Calculated properties

| formula | space group | case | theory | minimum direct gap from r²SCAN-based G₀W₀ [eV] | energy difference between the lowest direct and fundamental quasiparticle gaps (G₀W₀, r²SCAN starting point) [eV] |
|---|---|---|---|---|---|
| CdAlSbTe | Pmn21 | start: r²SCAN | G₀W₀@r2SCAN | 2.13 | 0.00 |
| K3AuO | Pm-3m, no. 221 | start: r²SCAN | G₀W₀@r2SCAN | 1.61 | 0.04 |
| half-Heusler TiPtGe | - | start: r²SCAN | G₀W₀@r2SCAN | 2.14 | 0.92 |
| Sr2PdO3 | Immm, no. 71 | start: r²SCAN | G₀W₀@r2SCAN | 2.56 | 0.39 |